Simulation summary

HSE06 on r2SCAN geometries gives an In atom (bonded to 6 O; 3.80 Å from the defect) at interstitial H (charge -1; as H on metal; nearest metals In at 1.9 Å, In at 2.0 Å, In at 2.8 Å, In at 3.1 Å and In at 3.4 Å) in amorphous 2:2:1 indium-gallium-zinc oxide (remark: such values missed their lab check, which had only other elements; a learned potential made the glass; usually not the lowest form at this charge) an indium-115 quadrupolar coupling C_Q of -189 MHz. ωB97M-V//r2SCAN+rVV10 gives the reaction Si-H* + AlMe2(OiPr) → Si-AlMe(OiPr)* + CH4 (ligand exchange on a hydrogen-ended surface) on hydrogen-terminated (100) surface of Si$_{0.5}$Ge$_{0.5}$ (2×1 reconstruction, one H per dimer atom) (surface supercell of 1.22 nm²) (remark: not checked against measurements; one random arrangement of the alloy) an activation barrier relative to the adsorbed state of 1.51 eV, a ΔE$_{TS}$ with reactants at infinite separation as reference of 0.84 eV, a ΔE‡_rev (adsorbed products) of 1.86 eV and an E$_{a}$,overall incl. desorption (largest energy increase from any state to a later one) of 1.51 eV. ωB97X-D3(BJ) predicts that gaseous dmp⁺ (singlet, rearranged, cation of: 3-dimethylaminopropyl radical) has a net atomic charge of nitrogen in the Hirshfeld scheme of 0.04 e. ωB97M-V//ωB97X-D3(BJ) predicts that gaseous Pt(CO)2(OH2) (name: aquadicarbonylplatinum) has a C-centred 2p character of the orbital holding the additional electron in the fragmented anion of 61 %, an O-centred 2p character of the orbital holding the additional electron in the fragmented anion of 24 %, an excess-electron MO character beyond the occupied free-atom AO shells in the dissociated anion of 11 % and a r.m.s. radius of the captured electron's orbital in the anion after dissociation of 2.4 Å. transition-state theory on r2SCAN+rVV10 predicts that the reaction O-H* + Mo(MeCp)(CO)2(NO) → O-Mo(CO)2(NO)* + MeCpH (Mo(MeCp)(CO)2(NO) = dicarbonyl(methylcyclopentadienyl)(nitrosyl)molybdenum) on amorphous Al$_{2}$O$_{3}$ surface bearing 7.2 OH groups per nm² (in-plane cell area 1.11 nm², pressure of the gas 10 Pa) (remark: this method missed its lab check on sticking probabilities; a higher saddle may lie on the way; crowded by its periodic images; one patch of a glass that a learned potential made; the slab has a lower form; with estimated vibrations) has a log10 of the net rate per site in s⁻¹ at 150 °C, for this reaction in the absence of competing ones of -6.5, a log10 of the net rate per site in s⁻¹ at 250 °C, for this reaction in the absence of competing ones of -4.8, a log10 of the net rate per site in s⁻¹ at 350 °C, for this reaction in the absence of competing ones of -3.8 and a log10 of the net rate per site in s⁻¹ at 450 °C, for this reaction in the absence of competing ones of -3.4. r2SCAN-D4/SMD//B3LYP-D4 gives the aqueous oxidation of the Si-H bond of Si(GeH3)(OH)2-H (a cluster model of SiGe) by H2O2 (3 further explicit waters, etchant at 1 mol/L, multistep oxidation) (remark: this method missed its lab check) a G$_{rel}$ of the reactant complex (RC) at 25 °C, with the infinitely separated reactants set to zero of 14.7 kJ/mol, a relative Gibbs energy of the intermediate adduct (25 °C, separated reactants taken as zero) of 62.1 kJ/mol, a ΔG‡ of TS2 for H transfer with O–H formation, Si–H cleavage and O–O cleavage at 25 °C, measured from the separated reactants of 62.7 kJ/mol and a ΔG of the product complex vs. separated reactants (25 °C) of -441.1 kJ/mol. PBEsol (partly with r2SCAN force constants) + T-matrix and Boltzmann transport gives Mg on In's site in zinc-blende InAs in F-43m (charge -1, no free-carrier scattering, 1e20 defects/cm³) (remark: the same calculation in r2SCAN missed its lab check on dopants that give free carriers; the defect's scattering is probably a little low; the change in the bonds probably reaches beyond the atoms calculated; the host's gap nearly or wholly closes in this functional) a relative decrease in lattice thermal conductivity κ$_{L}$ at 300 K of 29 % and an increase in inverse thermal conductivity at 300 K of 19 m K/kW. r2SCAN+rVV10//rev-vdW-DF2 gives the surface reaction between Al(CH3)3* and RhCl3* giving Al(CH3)3Cl* and RhCl2* on rhodium (111) (remark: this method puts whole depositions too far uphill; a pose with a barely broken bond is lower; the slab's lower magnetic state isn't used) a ΔE of reaction with adsorbates at infinite separation of 1.14 eV.